1. SiO₂(101) (α-cristobalite, 4.9 single silanols/nm²), band of the free O-H stretch of hydrogen-bonded OH2 bonded to Mg (one mode per cell) at the reacting site before the step Mg-O-H* + Hf(NMe2)4 → Mg-O-Hf(NMe2)3* + HNMe2 (earlier: MgCp2 binds at O-H and loses Cp as CpH, then H2O replaces the grafted group's Cp with OH, releasing CpH), 1.6 nm² cell: r2SCAN+rVV10 (remark: other bonds also changed, which the equation doesn't show) average bond length for the stretching mode 0.961 Å, bond-parallel Cartesian force constant k∥ between the two bonded atoms 49.8 eV/Å²